Calculated properties

Cl₄ORb₂Ti (No. 99) by r2SCAN+rVV10 -> average volume per atom 27.1 Å³ per atom
CaAuN (F-43m) by r2SCAN meta-GGA -> average volume per atom 16.5 Å³ per atom
F₅RbSn₂ (No. 8) by r2SCAN+rVV10 -> average volume per atom 18.3 Å³ per atom
Al₁₆Ir₇Li₆ (No. 225) by r2SCAN meta-GGA -> average volume per atom 15.5 Å³ per atom
La2LuTh (P-3m1) by DFT (PBEsol) -> average volume per atom 31.6 Å³ per atom
PPaRh (No. 187) by r2SCAN meta-GGA -> average volume per atom 18.1 Å³ per atom
DyCoIn5 (P4/mmm) by r2SCAN meta-GGA -> average volume per atom 21.9 Å³ per atom
Bi₂NaTl (No. 123) by r2SCAN+rVV10 -> average volume per atom 29.6 Å³ per atom